First-principles data

Within r2SCAN, AlAcLi2S4 (Ama2, no. 40) is found to have a modulus of elasticity in shear of 29 GPa and an elastic modulus of 75 GPa.

MoTa2CN2 (P3m1, no. 156) (gap: HSE06, wavelength: 365, period: 100, width: 30, height: 150) was studied in PBEsol, with independent particles, where its film RI at 365 nm equals 3.96 and its extinction coefficient k of the film at 365 nm equals 2.36.

Within r2SCANh, Hg2K2Sb2Te5S (Pmn21, no. 31) is found to have a total magnetic moment per atom of 0.00 μB per atom.

Within r2SCAN, ZnMg2N2 (Ibca, no. 73) is found to have an E_form of -0.65 eV atom⁻¹.

Within r2SCAN, the (110) surface of Tl2HgCdO4 (P4/mmm) (remark: perhaps lowered by a distortion) is found to have a surface formation energy of 0.13 J/m2.

AuAgNa2S2 (C2/m, no. 12) was studied in r2SCANh, where its mean atomic volume equals 21.6 A^3/atom.

Ca2FePdH6 (Fm-3m) was studied in r2SCAN, where its E_form equals -0.49 eV atom⁻¹.

Within r2SCAN+rVV10, In2AgNaSe4 (P2/c, no. 13) is found to have an E_form of -0.74 eV atom⁻¹.

The (150) surface of LaPtSi2 (Cmcm) was studied in r2SCAN, where its electron work function equals 3.83 eV.

Within r2SCAN, ordered Ge0.5Si0.5 (P-3m1, no. 164) is found to have an E_form of 0.01 eV atom⁻¹.

Pd6HfY (Fm-3m, no. 225) (spin-orbit: if heavy) was studied in the bands' velocities (r2SCAN, with PBEsol's spin-orbit correction), where its ħω_p (r²SCAN) equals 4.02 eV.

Within r2SCAN+U, VO(BO3) (R3m) is found to have a theoretical smallest direct band-gap energy E_g,dir of 3.73 eV.

CsNaBi (I4/mmm) was studied in r2SCAN, where its mean atomic volume equals 44.4 A^3/atom.

Within G0W0 from r2SCAN, ZrTaC2 (R-3m) is found to have a G0W0 quasiparticle lifetime of electrons 2 eV above the Fermi level of 10.5 fs, a λ_IMFP of electrons at an energy of 2 eV (G0W0) of 8.2 nm, a λ_IMFP of electrons at an energy of 5 eV (G0W0) of 1.4 nm, a quasihole lifetime at 2 eV from one-shot GW of 16.9 fs and a G0W0 hole inelastic mean free path at 2 eV of 12.3 nm.

K3SbSeS3 (R3c, no. 161) was studied in r2SCAN, where its electronic contribution to the dielectric constant from r2SCAN equals 3.87.

Within r2SCAN's bands fitted to HSE06's (with spin-orbit coupling), AuAlSnTe4 (I-4) (temperature: 600, bands: hse06, carriers: holes, doping: 19) is found to have a band gap used in the calculation (HSE06 with spin-orbit coupling) of 0.81 eV.

Within r2SCAN, Al2Y2C3 (R-3m, no. 166) is found to have a density of 4.55 g/cm³, an energy above the convex hull of competing phases of -10 meV/atom and a cohesive energy of 5.95 eV atom⁻¹.

Sn18Zn4Ba4Ge (I-43m, no. 217) (temperature: 600, bands: hse06, carriers: holes, doping: 19) was studied in phonons at Γ and the response to a field (r2SCAN), where its zero-frequency dielectric constant ε(0) given to AMSET equals 39.1 and its effective polar-mode energy E_po equals 8 meV.

Within r2SCAN+rVV10, La3CaTe4 (Pm-3m, no. 221) is found to have an energy width of the hyperbolic regime of 0.00 eV, a CIELAB chroma C*_ab of 18, a CIELAB lightness of 41, a red–green coordinate a* of 16, a color coordinate b* of -9 and a lowest principal plasma energy of 4.39 eV.

triclinic FeVO4 (P-1) was studied in r2SCAN+U (remark: without scattering by spins), where its κ_ph,a (300 K, r2SCAN+U BTE) equals 3.58 W/(m K), its b-axis lattice thermal conductivity κ_l at T = 300 K from Boltzmann transport theory at the r²SCAN+U level equals 3.50 W/(m K), its κ_ph ∥ c (300 K, BTE, r2SCAN with Hubbard U) equals 3.26 W/(m K), its lattice thermal conductivity along the most conductive direction at 300 K (BTE, r2SCAN+U) equals 3.74 W/(m K) and its average lattice thermal conductivity of the isotopically pure crystal at 300 K (BTE, r2SCAN+U) equals 3.47 W/(m K).

PbSr2BaTe4 (Pmmm, no. 47) (temperature: 600, bands: hse06, doping: 21) was studied in r2SCAN's bands fitted to HSE06's (with spin-orbit coupling), where its HSE06+SOC band gap of the bands used (negative for band overlap) equals 1.81 eV.

Within r2SCAN, PtFeLiO4 (Imma, no. 74) is found to have a bulk elastic modulus of 121 GPa.

Within r2SCAN, with independent particles, Nb8V2Tc4O7 (P4/mmm) is found to have an extinction coefficient k of the film at 365 nm of 2.75 and a film RI at 365 nm of 3.00.

Be3Sn2P4Se (I-4m2) was studied in r2SCAN, where its E_form equals -0.41 eV atom⁻¹.

Mo2CrBa2KO9 (P-3m1, no. 164) was studied in r2SCAN, where its total magnetic moment per atom equals 0.07 μB per atom.

VRuRh6Ir (Fmm2) was studied in r2SCAN, where its modulus of elasticity in shear equals 162 GPa and its elastic modulus equals 410 GPa.

beta-Al2TiO5 (Cmcm) (temperature: 300, carriers: holes, doping: 19) was studied in AMSET in r2SCAN, where its μ_h (AMSET, 300 K) equals 55 cm² V⁻¹ s⁻¹, its AMSET thermopower at 300 K for 10¹⁹ cm⁻³ hole doping equals 292 uV/K and its maximum p-type power factor at 300 K from AMSET equals 6.4 μW/(cm K²).

Within G0W0 from r2SCAN (with r2SCAN's spin-orbit coupling added), ScTl2Li2CsF8 (P-3m1, no. 164) is found to have a theoretical min. direct gap (G0W0, incl. SOC) of 8.02 eV and a theoretical direct QP gap minus fundamental QP gap (G_0W_0, SOC included) of 0.10 eV.

the Nb2CaO6 (10-1) surface (C2/m, no. 12) was studied in r2SCAN, where its VBM depth below vacuum equals 7.02 eV.

ScCaAsF2 (P3m1, no. 156) was studied in r2SCAN, where its theoretical electronic band gap equals 1.65 eV.

In the lab, Bi2S3 (orthorhombic, Pnma) shows a formation enthalpy of -143.1 kJ/mol (298 K). Bi2S3 (P-3m1, no. 164) was studied in r2SCAN+D4, where its E_form equals -0.42 eV atom⁻¹.

Within HSE06, B2NOF7 (P1, no. 1) is found to have a theoretical smallest direct band-gap energy E_g,dir of 5.24 eV.